Computed values

Task: estimate the PBEsol result for Ga2VPO8 in P-4.
Answer: mean electron effective mass 2.78 electron masses

Q: What does WC give for Pb3SSeTe in P21/m?
A: The mean electron effective mass is 0.15 electron masses.

Q: What does LDA give for AlB3N2P2 in Cm?
A: The mean electron effective mass is 0.79 electron masses.

Task: estimate the r2SCAN result for CaPb2SnTe3S in Pm.
Answer: mean electron effective mass 0.31 electron masses

Q: What does r2SCAN+SOC give for Li2TlAsS4 in I-42m?
A: The mean electron effective mass is 0.89 electron masses.

Task: estimate the rev-vdW-DF2 result for ZnCoTe2O6 in P21/c.
Answer: mean electron effective mass 4.01 electron masses

Q: What does rVV10 give for Mg2MnI3Br3 in P1 (remark: doubtful)?
A: The mean electron effective mass is 2.07 electron masses.

Q: What does GAM give for Sr4Li3AgTe4F4 in I-42m?
A: The mean electron effective mass is 0.28 electron masses.

Q: What does r2SCAN+D3(BJ) give for Sc4TeSe3Cl4 in Fmm2?
A: The mean electron effective mass is 1.40 electron masses.

Q: What does HSE06+D3 give for ZrOHBr in R3m?
A: The mean electron effective mass is 0.88 electron masses.

Task: estimate the r2SCAN+rVV10 result for Cs2Cu2Cd2Se3S in Cm.
Answer: mean electron effective mass 0.31 electron masses

Q: What does r2SCAN+rVV10 give for Pb6Te3Se2S in Pmm2 (remark: doubtful)?
A: The mean electron effective mass is 0.17 electron masses.

Q: What does PBEsol give for Sr2Li2CuAgO4 in C2?
A: The mean electron effective mass is 1.16 electron masses.

Q: What does r2SCAN give for Na2CdSTe in P3m1?
A: The mean electron effective mass is 0.16 electron masses.

Task: estimate the r2SCAN+D3(BJ) result for a two-dimensional crystal of MgVI4 in P2/m (1 ML) (remark: doubtful).
Answer: mean electron effective mass 1.05 electron masses

Task: estimate the HSE06 result for CdSnSCl2 in Cmcm.
Answer: mean electron effective mass 0.43 electron masses

Task: estimate the r2SCAN result for BaAl3GaO7 in P6_3.
Answer: mean electron effective mass 0.43 electron masses

Task: estimate the PBEsol+U result for LiNbO3-type MgTiO3 in R3c.
Answer: mean electron effective mass 1.83 electron masses

Q: What does LDA give for CdHgV2O6 in P1?
A: The mean electron effective mass is 0.62 electron masses.

Task: estimate the r2SCAN+rVV10 result for CoTeBr in C2/m (remark: doubtful).
Answer: mean electron effective mass 0.59 electron masses

Q: What does WC give for LiCuAg2Cl4 in I-42m?
A: The mean electron effective mass is 0.33 electron masses.

Task: estimate the HSE06 result for KPdH in Cmcm.
Answer: mean electron effective mass 0.50 electron masses

Task: estimate the r2SCAN result for MgSc2Se4 spinel.
Answer: mean electron effective mass 0.50 electron masses

Q: What does PBEsol give for Rb4HClBr2 in P2/m (remark: doubtful)?
A: The mean electron effective mass is 0.85 electron masses.